Simulation summary

## the reaction Ru(PhEt)(chd)* → Ru(cyclo[C(CH2CH2)CHCHCHCHCH])(chd)* + H* on Ru(10-15) precovered with 5.9 NH per nm², 1.69 nm² cell, PhEt: ethylbenzene, chd: 1,3-cyclohexadiene
RPBE//rev-vdW-DF2 results
remark: the layer rearranges into a higher form than its reference, and a lower one may exist; the search may have missed a lower arrangement of the layer
energy of the transition state relative to the gas-phase reactant: 1.84 eV
energy of the transition state less that on the clean surface, both relative to the gas: 3.64 eV